Calculated properties

Q: What does SOGGA give for a neutral Ni-on-Rh antisite in Mg3Rh2NiIn3 (space group P-62m) (27-atom cell, from the pure elements) (remark: doubtful: it includes the strain energy of another functional's geometry)?
A: The defect formation energy is 0.8 eV.

Task: estimate the GGA-PBEsol result for tetragonal AuTe4Y5 (space group I4/m, tetragonal).
Answer: lowest optical phonon at the zone centre (negative if imaginary) 54.58 cm⁻¹